First-principles data

CuCd₆InO₈ [#111], sodium atom occupying a cadmium lattice site (Na_Cd) (site 3 of 3), on 1 of 12 sublattice sites | r²SCAN+D4 | substitution energy: -0.55 eV
La₂Au [#62], silver atom occupying a gold lattice site (Ag_Au), on 1 of 8 sublattice sites | SOGGA11 (remark: doubtful: it includes the strain energy of another functional's geometry) | substitution energy: 1.06 eV
aluminum arsenide [#136], germanium atom occupying an arsenic lattice site (Ge_As), on 1 of 16 sublattice sites | SOGGA | substitution energy: 1.74 eV
In₄Ga₃As₆Sb [#8], selenium atom occupying an arsenic lattice site (Se_As) (site 2 of 6), on 1 of 18 sublattice sites | PBEsol (remark: doubtful) | substitution energy: -0.11 eV